| formula | space group | system | theory | remark | result |
|---|---|---|---|---|---|
| model SiOCH: methylated a-SiO2, 2.8 Si-CH3 nm⁻², 1.4 OH nm⁻² | - | reaction O-H* + AlCl3 → O-AlCl2* + HCl at a full inhibitor layer of (dimethylamino)trimethylsilane (bound by SiMe3(NMe2) + H* → SiC3H9* + C2H7N; 0.7 per nm²), cell footprint 1.45 nm², gas pressure set to 10 Pa | transition-state theory on ωB97M-V//r2SCAN+rVV10 | not checked against measurements; from a constrained structure, not a true saddle; one patch of a glass that a learned potential made; the slab may have a lower form; with estimated vibrations | log10 of the rate constant of the reaction from the adsorbed state in s⁻¹ (250 °C) -4.1 |
| polar orthorhombic (Pca21) Hf0.5Zr0.5O2 with Ga on 6.25% of the cation sites and compensating vacancies on 1.56% of the O sites | - | (111) film at 0% biaxial strain, one quasi-random Hf15Zr15Ga2O63 cell | HSE06 on r2SCAN+rVV10 geometries | not checked against measurements | calculated band gap (counting any defect levels) 5.14 eV |
| interstitial O2 molecule in InGaZnO4 (amorphous, 3 K/ps cooling) | - | for EF at the CB minimum and a reservoir of O2 gas, at the edge of a void where it settles at charge 0 as triplet O2 with a 2.43 Å O–Zn bond, the remaining O having zero metal coordination | r2SCAN | a learned potential made the glass; not checked against measurements, and a related check on crystals missed; without dispersion; one site in one model; includes a lasting rearrangement of the glass | formation energy (charge 0) 0.65 eV |
| SiH4(a) + I(a) → SiH3(a) + HI(a) on TaSi2(10-12) (Si-terminated) | - | - | r2SCAN+rVV10//rev-vdW-DF2 | not checked against measurements; the surface itself rearranges | reaction energy (each species adsorbed separately) 1.32 eV |
| reaction B2* → 2 B* on Al-terminated θ-CuAl2(001) | - | - | harmonic transition-state theory on RPBE//rev-vdW-DF2 | the saddle has no imaginary mode on a rigid slab; the surface itself rearranges; the barrier may be too low, as DFT didn't follow the whole path | log10 of the forward rate constant in s⁻¹ (200 °C) 2.5; log10 of the forward rate constant in s⁻¹ (300 °C) 4.4; log10 of the forward rate constant in s⁻¹ (400 °C) 5.7; log10 of the backward rate constant in s⁻¹ (300 °C, per site at unit coverages) 4.6 |
| non-crystalline In–Ga–Zn oxide with [In]:[Ga]:[Zn] = 5:1:6 | - | O atom (bonded to 1 In and 3 Zn at 1.98 to 2.17 Å), no defects, quench #2 | r2SCAN with semicore states | such values missed their lab check; a learned potential made the glass | quadrupole coupling C_Q of ¹⁷O -4.97 MHz |
| the gas-phase dissociation GaMe3(AsH3) → GaMe2(AsH3) + CH3 | - | - | r2SCAN-D4//ωB97X-D3(BJ) | not checked against measurements | bond dissociation energy at 0 K 2.95 eV |
| the gas-phase reaction Ti(N(CH3)2)3Cp → Ti(N(CH3)2)2Cp + N(CH3)2 | - | - | CCSD(T)//PBE0-D3(BJ) | not checked against measurements | reaction enthalpy at 298 K 296.7 kJ/mol |
| rutile TiO2 with 4 F_O and 1 V_Ti per 8-f.u. cell | - | lowest arrangement found, stress-free, space group C2/m, the ideal rutile cell's axes a ≤ b, single domain at 0 K and fixed strain | LDA | the same calculation in r2SCAN+rVV10 missed its lab check; undoped rutile TiO2 comes out much too soft | lowest principal static permittivity 47.8; middle principal static permittivity 57.4; highest principal static permittivity 88.5 |
| SiH3(NMe2) adsorbed on fluorinated bixbyite Y2O3(111), with 3.1 bridging F per nm² | - | intact molecule, surface coverage 0.52 nm^-2 | r2SCAN+rVV10 | - | net Bader charge on the adsorbate 0.06 e; vacuum level shift on adsorption 0.14 eV |
| tungsten carbide | #187 | freestanding 0.73-nm-thick (11-20)-oriented thin film, conduction along [0001] at 300 K, 5 atomic planes thick | RPBE on rescaled r2SCAN geometries | not checked against measurements; functionals differ widely on its moments | ballistic conductance per width 5.30 G₀/nm; ballistic conductance per cross-sectional area 0.560 ×10¹⁵ S/m²; ratio to the bulk's ballistic conductance per area 2.45; ratio to the bulk's conductivity (at the same constant relaxation time) 1.86 |
| bare copper(111) | - | (cyclopentadienyl)tris(dimethylamido)hafnium adsorbed on a full inhibitor layer of pivalic acid (bound by tBuCOOH → C5H9O2* + ½ H2; 3.4 per nm²), 1.48 nm² periodic slab model | rev-vdW-DF2//r2SCAN+rVV10 | not checked against measurements | molecular adsorption energy (negative if bound) -0.57 eV |
| Fe_6 cluster on monolayer MoS2 | - | energetically best arrangement flat on the substrate | r2SCAN+rVV10 | its magnetic state differs between methods; the flat form isn't level | shortest Fe-Fe distance within the cluster 2.31 Å; shortest distance to a surface S atom 2.18 Å; net Bader charge on the cluster 2.12 e; net Hirshfeld spin moment on the cluster 18.6 μB; adhesion energy against the free cluster frozen in this shape (positive if bound) 5.72 eV |
| V_O in amorphous In-Zn-O (In:Zn = 1:5 at. ratio) | - | - | DD-PBE0 | a learned potential made the glass; not checked against measurements; some of its traps are shallow in r2SCAN, and may ionise in a larger cell | standard deviation over sites of the transition level (+2/0) 0.34 eV; standard deviation over sites of the transition level (+2/0, after any downhill hop at each charge) 0.32 eV; standard deviation over sites of the transition level (+2/0, with both charges kept at one site) 0.30 eV |
| Ru(C2H4)F4 adsorbate on RuAl(100), Al-terminated | - | - | RPBE//rev-vdW-DF2 | the same calculation in rev-vdW-DF2 missed its lab check | formation energy (against Ru(s), CH4(g), HF(g) and H2(g)) -1.84 eV |
| hydroxylated monoclinic ZrO2(-111), with 4.5 bridging OH per nm² | - | H2O adsorbed on a full inhibitor layer of acetylacetone (enol) (bound by Hacac + OH* → C5H7O2* + H2O; 3.0 per nm²), 1.33 nm² cell | transition-state theory on HSE06-D3(BJ)//r2SCAN+rVV10 | r2SCAN+rVV10 missed its lab check on layers' densities and losses | Arrhenius activation energy of molecular desorption (250 °C) 0.64 eV; log10 of the rate constant of molecular desorption in s⁻¹ (150 °C) 9.1; log10 of the rate constant of molecular desorption in s⁻¹ (250 °C) 10.6; log10 of the rate constant of molecular desorption in s⁻¹ (350 °C) 11.5; log10 of the rate constant of molecular desorption in s⁻¹ (450 °C) 12.2 |
| surface reaction CH3C(CH2)OH* → CH3C(CH)OH* + H* on the Si-terminated MnP-type RhSi(011) surface (axes b < a < c) | - | - | rev-vdW-DF2 | not checked against measurements | reaction energy (each species adsorbed separately) 0.03 eV |
| ordered Hf0.5Zr0.5O2 | #7 | substitutional titanium on the hafnium site (Ti(Hf)), polar orthorhombic phase, Hf and Zr in alternate (001) planes, charge -2, spin 1, about C1 symmetry, nucleus: Zr with 7 O at 2.05 to 2.34 Å, 3.38 Å from the atom with the most spin | DD-PBE0 on HSE06 geometries | hardly checked against measurements for such a metal; the isotropic part is numerically unsure by about 3 MHz; the isotropic part lacks core polarization | isotropic ⁹¹Zr hyperfine coupling a 2.01 MHz |
| the gas-phase reaction TiCl3(OEt) → TiHCl3 + MeCHO | - | - | transition-state theory on CCSD(T)//PBE0-D3(BJ) | not checked against measurements; the saddle lies below the separated products | log10 of the high-pressure rate constant in s⁻¹ (200 °C) -12.6; log10 of the high-pressure rate constant in s⁻¹ (300 °C) -8.0; log10 of the high-pressure rate constant in s⁻¹ (400 °C) -4.8 |
| added Sb atom in a-SiN:H (H content 20 at.%) | - | charge state q = +3, electron chemical potential at midgap, average over the cells' most stable sites | DD-PBE0 on r2SCAN geometries | not checked against measurements; the glass is a bond-switching model; the guest binds to a flaw of the glass in some cells | solution energy (against a free Sb atom) 2.72 eV |
| adsorbed CF2 on Si(110):H with every surface Si site bearing one H | - | intact molecule, surface coverage 0.80 nm^-2 | rev-vdW-DF2//r2SCAN+rVV10 | not checked against measurements; at best metastable, as a reacted form is lower in r2SCAN+rVV10; a bond of the surface opens | adsorption energy (negative if bound) -0.30 eV |
| gas-phase reaction Ge(NEtMe)4 + H2O → Ge(NEtMe)3(OH) + HNEtMe | - | - | ωB97M-V//PBE0-D3(BJ) | not checked against measurements | reaction enthalpy at 298 K -16.2 kJ/mol; Gibbs energy of reaction at 298 K and 1 bar -34 kJ/mol; Gibbs energy of reaction at 500 K and 1 bar -47 kJ/mol; Gibbs energy of reaction at 700 K and 1 bar -60 kJ/mol |
| Si at the coincidence interface of Rh(111) with Si-terminated 3C-SiC(111) | - | A = 0.75 nm² per solute, coincidence lattice of 4:3 surface meshes, azimuthal rotation 30°, SiC strained by 0.7% and 0.7% | RPBE | not checked against measurements; an idealized interface, with no sites tried inside the SiC | segregation energy from a substitutional site in bulk Rh (negative if bound) (most stable site) -0.11 eV |
| non-crystalline In–Ga–Zn oxide with [In]:[Ga]:[Zn] = 2:1:1 | - | O atom (bonded to 2 In and 1 Ga at 1.87 to 2.25 Å), no defects, quench #4 | LAK on r2SCAN geometries | such values missed their lab check; a learned potential made the glass | quadrupole coupling C_Q of ¹⁷O 4.38 MHz |